AsMo<sub>2</sub>P<sub>3</sub> (space group #8) by DFT-HSE06 (remark: doubtful: it includes the strain energy of another functional's geometry) => energy of formation -0.5 eV per atom
GaIn<sub>4</sub>Te<sub>5</sub> (space group #71) by r2SCAN+SOC (remark: doubtful: it includes the strain energy of another functional's geometry) => energy of formation -0.3 eV per atom
Au<sub>4</sub>BaSr (space group #71) by r2SCAN+SOC (remark: doubtful: it includes the strain energy of another functional's geometry) => energy of formation -0.8 eV per atom
Ru3RhAl4 (space group I4/mmm) by DFT-r2SCAN => energy of formation -0.9 eV per atom
Au<sub>5</sub>Hf (space group #12) by DFT-r2SCAN => energy of formation -0.3 eV per atom
PtS<sub>4</sub>V (space group #12) by r2SCAN+D3(BJ) => energy of formation -0.8 eV per atom
LaScRhSi2 (space group I-4m2) by MACE-MPA-0 (machine-learned potential) => energy of formation -0.9 eV per atom
Ca<sub>5</sub>Ni<sub>2</sub>S<sub>12</sub>Sr<sub>3</sub> (space group #155) by PET-OMat-S (machine-learned potential) => energy of formation -1.5 eV per atom
CGe<sub>5</sub>Si<sub>8</sub>Sn<sub>2</sub> (space group #6) by DFT-r2SCAN => energy of formation 0.2 eV per atom
Hf4InC2Sb (space group P-6m2) by r2SCAN+SOC (remark: doubtful: it includes the strain energy of another functional's geometry) => energy of formation -0.8 eV per atom
CdCu<sub>3</sub>MgSi (space group #186) by MACE-MPA-0 (machine-learned potential) => energy of formation -0.1 eV per atom
PbAl<sub>2</sub>O<sub>4</sub> (lead aluminate) (space group #40) by DFT-r2SCAN => energy of formation -2.8 eV per atom
Hf<sub>3</sub>SSe<sub>9</sub>Zr<sub>2</sub> (space group #8) by r2SCAN+rVV10 (remark: doubtful: it includes the strain energy of another functional's geometry) => energy of formation -1.6 eV per atom
Bi4S5Se (space group C2/m) by MS1 (remark: doubtful: it includes the strain energy of another functional's geometry) => energy of formation -0.2 eV per atom
Sc2CrH6 (space group Fm-3m) by r2SCAN+rVV10 (remark: doubtful: it includes the strain energy of another functional's geometry) => energy of formation -0.5 eV per atom
Ag<sub>4</sub>AsIn<sub>2</sub>SbSe<sub>8</sub> (space group #8) by PET-MAD-S 1.6 (machine-learned potential) => energy of formation -0.3 eV per atom
Ag<sub>16</sub>Bi<sub>3</sub>Ca<sub>4</sub>Sb (space group #215) by r2SCAN+SOC (remark: doubtful: it includes the strain energy of another functional's geometry) => energy of formation -0.2 eV per atom
AlN<sub>3</sub>Y<sub>2</sub> (space group #12) by r2SCAN+D3(BJ) (remark: doubtful: it includes the strain energy of another functional's geometry) => energy of formation -1.6 eV per atom
Ag<sub>6</sub>Au<sub>2</sub>Li<sub>3</sub> (space group #12) by DFT-PBEsol => energy of formation -0.2 eV per atom
AuIn2SnBi (space group P3m1) by DFT-PBEsol => energy of formation 0.0 eV per atom
Al<sub>6</sub>O<sub>2</sub>SSe<sub>6</sub> (space group #44) by DFT-HSE06 => energy of formation -1.4 eV per atom
Ba<sub>2</sub>MnO<sub>2</sub>S<sub>4</sub>Sr (space group #139) by DFT-PBEsol => energy of formation -1.6 eV per atom
C<sub>3</sub>Ge<sub>3</sub>Si<sub>2</sub> (space group #8) by rev-vdW-DF2 => energy of formation 0.4 eV per atom
Cu3AsSe4 (space group Pmn21) by DFT-PBEsol => energy of formation -0.1 eV per atom [experimental value: Cu3AsSe4 (I-42m): formation enthalpy = -157.2 kJ/mol (298 K, EMF)]
HITeZr (space group #160), two-dimensional crystal, 1 layer by rVV10 => energy of formation -0.8 eV per atom
VOF (vanadium(III) oxyfluoride) (space group #92) by DFT-r2SCAN => energy of formation -2.9 eV per atom
GaRh<sub>2</sub>SiY (space group #129) by DFT (LDA) (remark: doubtful: it includes the strain energy of another functional's geometry) => energy of formation -1.0 eV per atom
NbSn2S6 (space group R-3), sheet, 1 layer by DFT-r2SCAN (remark: doubtful: it includes the strain energy of another functional's geometry) => energy of formation -0.7 eV per atom
AlFe<sub>9</sub>Ga<sub>2</sub> (space group #164) by r2SCAN+rVV10 => energy of formation -0.2 eV per atom
CsN<sub>4</sub>RbV<sub>2</sub> (space group #216) by BEEF-vdW => energy of formation -0.8 eV per atom
LaPt<sub>2</sub>ScZn (space group #119) by rev-vdW-DF2 (remark: doubtful: it includes the strain energy of another functional's geometry) => energy of formation -1.0 eV per atom
Ca<sub>2</sub>IrRhSi<sub>2</sub> (space group #11) by DFT-r2SCAN => energy of formation -0.9 eV per atom